TASK gives Cu on Ga's site near the interface of amorphous SiO2 on amorphous InGaZnO4 (2.8 Å into the amorphous InGaZnO4 from interface 1) (remark: one site in one model; the glass itself may hold the carrier; includes a wider rearrangement of the stack; involves a charge at which the stack's own anions bond to each other) a trap energy E_T − E_V for the +1/-1 transition, with respect to the a-InGaZnO4 valence band of 0.18 eV.